First-principles data

transition-state theory on r2SCAN+rVV10 gives the reaction O-H* + SiMe3(NMe2) → O-SiMe3* + HNMe2 (SiMe3(NMe2) = (dimethylamino)trimethylsilane) on Cu2O(100) with 5.6 bridging OH per nm² (a model of copper's native oxide) (1.43 nm² cell, gas at 10 Pa) (remark: this method missed its lab check on sticking probabilities) a log10(net TOF / s⁻¹) at 150 °C, without competing reactions of -0.5, a log10(net TOF / s⁻¹) at 250 °C, without competing reactions of -0.8, a log10(net TOF / s⁻¹) at 350 °C, without competing reactions of -0.9 and a log10(net TOF / s⁻¹) at 450 °C, without competing reactions of -1.0.

transition-state theory on optB88-vdW//r2SCAN+rVV10 gives the reaction O-[C5H13O2Si]* + MoF6 → O-MoF5* + [C5H13O2Si]F at a full inhibitor layer of trimethoxy(propyl)silane (bound by Si(nPr)(OMe)3 + H* → SiC5H13O2* + CH4O; 2.8 per nm²) on OH-terminated amorphous SiO<sub>2</sub> (4.1 OH nm⁻²) (surface cell area 1.45 nm², p = 10 Pa) (remark: not checked against measurements; an unconfirmed saddle; one patch of a glass that a learned potential made; the slab has a lower form; with estimated vibrations) a log10(net TOF / s⁻¹) at 250 °C, without competing reactions of -10.2, a log10(net TOF / s⁻¹) at 400 °C, without competing reactions of -7.8 and a log10(net TOF / s⁻¹) at 550 °C, without competing reactions of -6.2.

transition-state theory on HSE06-D3(BJ)//r2SCAN+rVV10 predicts that the reaction O-[C3H9Si]* + MoCl5 → O-MoCl4* + [C3H9Si]Cl at a full inhibitor layer of (dimethylamino)trimethylsilane (bound by SiMe3(NMe2) + H* → SiC3H9* + C2H7N; 2.7 per nm²) on W native oxide, modeled as a-WO<sub>3</sub> with 4.1 OH/nm² (surface cell area 1.46 nm², p = 10 Pa) (remark: not checked against measurements; a surface atom is drawn up, over an unknown barrier; an unconfirmed saddle; one patch of a glass that a learned potential made; with estimated vibrations) has a log10(net TOF / s⁻¹) at 250 °C, without competing reactions of -17.4, a log10(net TOF / s⁻¹) at 400 °C, without competing reactions of -13.9 and a log10(net TOF / s⁻¹) at 550 °C, without competing reactions of -11.7.

transition-state theory on optB88-vdW//r2SCAN+rVV10 gives the reaction [CH3O3S]* + MoCl5 → Cl* + [CH3O3S]MoCl4* at a full inhibitor layer of methanesulfonic acid (bound by MeSO3H → CH3SO3* + ½ H2; 5.9 per nm²), less one molecule per cell, on bare Mo(110) surface (surface cell area 1.54 nm², p = 10 Pa) (remark: not checked against measurements; each molecule is taken to wait as the bound ion; from a constrained structure, not a true saddle; the adsorbed precursor is ionized, so this holds only at about one per cell; the product can fall back, so it assumes a further step that takes 1 s; the reference layer relaxed to a lower form; the top may be a constrained point on the way into the layer; with estimated vibrations) a log10(net TOF / s⁻¹) at 250 °C, without competing reactions of -11.3, a log10(net TOF / s⁻¹) at 400 °C, without competing reactions of -9.1 and a log10(net TOF / s⁻¹) at 550 °C, without competing reactions of -7.7.

transition-state theory on optB88-vdW//r2SCAN+rVV10 predicts that the reaction CoCp2 → Co(C5H5)* + C5H5* (CoCp2 = bis(cyclopentadienyl)cobalt) at a full inhibitor layer of aniline (bound by aniline → C6H6N* + ½ H2; 2.0 per nm²), less one molecule per cell, on bare Co(0001) (1.47 nm² cell, gas at 10 Pa) (remark: not checked against measurements; from a constrained structure, not a true saddle; with estimated vibrations) has a log10(net TOF / s⁻¹) at 150 °C, without competing reactions of 2.7, a log10(net TOF / s⁻¹) at 250 °C, without competing reactions of 2.4 and a log10(net TOF / s⁻¹) at 350 °C, without competing reactions of 1.8.

transition-state theory on rev-vdW-DF2//r2SCAN+rVV10 gives the reaction O-H* + Ru(tmm)(CO)3 → O-Ru(CO)3(tmm·H)* (Ru(tmm)(CO)3 = tricarbonyl(trimethylenemethane)ruthenium) at a full inhibitor layer of bis(dimethylamino)dimethylsilane (bound by SiMe2(NMe2)2 + H* → SiC4H12N* + C2H7N; 2.0 per nm²) on OH-terminated amorphous TiO<sub>2</sub> (4.1 OH nm⁻²) (surface cell area 1.46 nm², p = 10 Pa) (remark: not checked against measurements; an unconfirmed saddle; one patch of a glass that a learned potential made; the product can fall back, so it assumes a further step that takes 1 s; with estimated vibrations) a log10(net TOF / s⁻¹) at 150 °C, without competing reactions of -14.9, a log10(net TOF / s⁻¹) at 250 °C, without competing reactions of -14.7 and a log10(net TOF / s⁻¹) at 350 °C, without competing reactions of -14.6.

transition-state theory on HSE06-D3(BJ)//r2SCAN+rVV10 predicts that the reaction Zr(NMe2)4 → Zr(NMe2)3* + NMe2* (Zr(NMe2)4 = tetrakis(dimethylamido)zirconium) at a full inhibitor layer of bis(dimethylamino)dimethylsilane (bound by SiMe2(NMe2)2 + H* → SiC4H12N* + C2H7N; 2.3 per nm²) on monoclinic ZrO<sub>2</sub>(-111), hydroxylated (4.5 bridging OH per nm²) (surface cell area 1.33 nm², p = 10 Pa) (remark: not checked against measurements; from a constrained structure, not a true saddle; the final products' energy is unknown; the reference layer relaxed to a lower form; with estimated vibrations) has a log10(net TOF / s⁻¹) at 150 °C, without competing reactions of -65.5, a log10(net TOF / s⁻¹) at 250 °C, without competing reactions of -54.6 and a log10(net TOF / s⁻¹) at 350 °C, without competing reactions of -47.1.

transition-state theory on r2SCAN+rVV10 gives the reaction [C5H7O2]* + Ta(NMe2)5 → NMe2* + [C5H7O2]Ta(NMe2)4* (Ta(NMe2)5 = pentakis(dimethylamido)tantalum) at a full inhibitor layer of acetylacetone (enol) (bound by Hacac → C5H7O2* + ½ H2; 2.7 per nm²) on bare W(110) surface (surface cell area 1.48 nm², p = 10 Pa) (remark: not checked against measurements; from a constrained structure, not a true saddle; the final products' energy is unknown; with estimated vibrations) a log10(net TOF / s⁻¹) at 150 °C, without competing reactions of -62.1, a log10(net TOF / s⁻¹) at 250 °C, without competing reactions of -51.4 and a log10(net TOF / s⁻¹) at 350 °C, without competing reactions of -44.2.